Computed values

r2SCAN with a full core hole predicts that an O atom (of a hydroxyl; neighbours Zn at 2.08 Å (which has 4 O), In at 2.17 Å (6 O), Zn at 2.21 Å (6 O); H at 0.972 Å; 0.97 Å from the defect) at interstitial H (charge +1; as a hydroxyl; nearest metals Zn at 2.5 Å, In at 2.6 Å, Zn at 2.7 Å, Ga at 2.9 Å and Zn at 2.9 Å) in a-In–Ga–Zn–O with cation ratio In:Ga:Zn = 2:1:1 (broadened by 1 eV, energy scale aligned to the experimental peak of ZnO) (remark: such values missed their lab check; a learned potential made the glass; includes a lasting rearrangement of the glass) has an onset of the O K-edge absorption (where the cross-section reaches 0.25 Mb) of 533.64 eV, a centroid of the O K-edge absorption (over 528 to 548 eV) of 538.97 eV and a peak energy of the O K-edge absorption (the only peak) of 536.3 eV.

rev-vdW-DF2 predicts that an ordered monolayer of the carboxylic acid C3H6O2 (R-COOH → RCOO* + H*, R = ethyl, H* on a surface anion) on bare wurtzite ZnO(10-10) (4.47 molecules/nm², 3 per cell) has a mean number of bonds to the surface of 1.33 per molecule and a mean bond length from the molecule's O to the surface's Zn of 1.96 Å.

r2SCAN predicts that a Ga atom (bonded to 5 O; 2.43 Å from the defect) at interstitial H (charge -1; as a hydroxyl; nearest metals Ga at 2.3 Å, Ga at 2.4 Å, In at 2.7 Å, In at 2.8 Å and In at 3.0 Å) in amorphous In-Ga-Zn oxide (In:Ga:Zn = 2:3:1) (remark: such values missed their lab check; a learned potential made the glass; metals trap two of the electrons, and in HSE06 such forms are almost never as stable as charge +1; includes a lasting rearrangement of the glass) has a quadrupole coupling C_Q of ⁷¹Ga of -17.4 MHz and a field-gradient asymmetry η of 0.35.

r2SCAN predicts that the (C(O) + H(i)) complex in c-indium oxide (spin-polarized, total moment 1 μB at charge state +2 and 0 μB at charge state +1) (remark: it has rearranged away from the named sites; one charge is never the lowest (negative U); this method missed its lab check) has a transition level above valence band (+2/+1) of 1.45 eV and a transition level below conduction band (+2/+1) of 0.22 eV.

DD-PBE0 on HSE06 geometries gives the point defect Cl(i) in silicon (0 charge state, S = 1/2, symmetry close to C2) (remark: the cell is far too small for this state; sensitive to the k-mesh) a net spin on all the Cl atoms of 0.01 electrons and a net spin on all the Si atoms of 0.99 electrons.

rev-vdW-DF2 predicts that an ordered monolayer of the carboxylic acid C13H10O2 (R-COOH → RCOO* + ½ H2, R = biphenyl-4-yl) on Pt(111) (clean surface) (remark: this kind of calculation missed its lab check) has a packing density with the lowest energy per molecule (out of 3.75, 4.28 and 5) of 5.00 molecules/nm².

rev-vdW-DF2 predicts that an ordered monolayer of the carboxylic acid C5H10O2 (R-COOH → RCOO* + ½ H2, R = butyl) on bare θ-TaN(0001), ending in Ta (4.48 molecules per nm², 1 per cell) (remark: this kind of calculation missed its lab check; such tilts were far too large; a carboxylate has bent over, and binds through its carbon too) has a tilt of the tails from the surface normal of 45 degrees.

r2SCAN molecular dynamics gives one impact of a neutral 25 eV Ar atom on α-quartz SiO2(0001) with 9.7 geminal silanols per nm² (incident along the normal, aimed at a point 0.1 Å from the highest Si atom, on a line that passes 1.36 Å from O at the top and 1.42 Å from O 0.2 Å below the top, slab at 0 K, at the moment of the greatest force on the projectile) (remark: the total energy wasn't well conserved; one trajectory, not a mean) a kinetic energy of the projectile of 4.91 eV.

harmonic transition-state theory on r2SCAN+rVV10//rev-vdW-DF2 predicts that the reaction SiH2I2* → SiH2I* + I* on Co/Si-terminated CoSi(100) precovered with 5.1 I per nm² (1.17 nm² cell) (remark: the same calculation in rev-vdW-DF2 missed its lab check on clean surfaces' barriers; the layer rearranges into a higher form than its reference, and a lower one may exist; the search may have missed a lower arrangement of the layer; any barrier to entering the layer is left out; only an estimate, as no saddle converged; the slab's lower magnetic state isn't used) has a log10 of the reaction probability per collision from the gas (300 °C, if the layer doesn't block it) of -13.0.

r2SCAN on r2SCAN+rVV10 geometries predicts that 2H-MoTe2 (P63/mmc) substitutionally doped with niobium to 5.4×10²⁰ cm⁻³ (4.17% of the molybdenum sites) (layered crystal in bulk form, neutral dopant superlattice, r2SCAN+rVV10 cell parameters of the undoped host, SOC excluded) (remark: not checked against measurements) has a shift of the valence band edge on doping (aligned at the host's cores) of 0.047 eV, a spectral weight kept by the valence band edge of 97 %, a share of the valence band edge on Nb of 3.1 %, a shift of the conduction band edge on doping (aligned at the host's cores) of 0.025 eV, a spectral weight kept by the conduction band edge of 98 % and a share of the conduction band edge on Nb of 1.0 %.

r2SCAN predicts that a Ga atom (with a share of the trapped electrons; neighbours O at 1.85, 1.85 and 1.95 Å; nearest metal In at 2.71 Å; 2.54 Å from the defect) at an O vacancy holding one H (charge -1; as H on metal; the missing O was bonded to 1 In and 2 Ga; nearest metals Ga at 1.9 Å, In at 2.0 Å, Ga at 2.5 Å, Zn at 2.7 Å and In at 3.1 Å) in amorphous In-Ga-Zn oxide (In:Ga:Zn = 1:2:1) (remark: such values missed their lab check; a learned potential made the glass; metals trap two of the electrons, and in HSE06 such forms are almost never as stable as charge +1; includes a lasting rearrangement of the glass; the sign means little, as η is near 1) has a quadrupole coupling C_Q of ⁷¹Ga of 11.7 MHz and a field-gradient asymmetry η of 0.91.

DD-PBE0 predicts that single hydrogen atom at an oxygen vacancy site in amorphous Ga-Sn-Zn oxide, cation ratio Ga:Sn:Zn = 1:2:4 (n = 6 electron-trap sites, EF = E_CBM) (remark: a learned potential made the glass; not checked against measurements) has a share of sites whose stable charge is -1 of 67 % and a share of sites whose stable charge is +1 of 33 %.

r2SCAN+rVV10 predicts that one Nb atom on free-standing monolayer GaSe with one Se vacancy in the upper face (remark: not checked against measurements; a trap on the path costs more to leave; from below, a trap on the path costs more to leave; assumes that the spin changes freely; leaving the opening costs more) has a barrier to pass through the sheet from where it lands (from above) of 2.23 eV.

LAK on r2SCAN geometries gives a Ga atom (bonded to 5 O at 1.90 to 1.99 Å) in amorphous gallium zinc oxide with an atomic Ga:Zn ratio of 1:1 (pristine structure from quench run 4) (remark: such values missed their lab check; a learned potential made the glass) a quadrupole coupling C_Q of ⁷¹Ga of 15.5 MHz.

PBE0-D3(BJ)//ωB97X-D3(BJ) gives gaseous Ta(SH)3 (name: tris(sulfanyl)tantalum) (remark: not checked against measurements; a ground state's spin is unsure; the neutral has a lower form; this method's vertical and adiabatic electronic energies are in an impossible order, so at least one is poor) an adiabatic electron affinity (the anion is rearranged) of 3.35 eV.

PBEsol on r2SCAN geometries gives Sn diffusion via vacancies in rhodium aluminide (No. 221) (substituting for Al, as a complex with a vacant Al site) (remark: not checked against measurements) a solute-vacancy binding energy (positive if they attract) of 0.42 eV.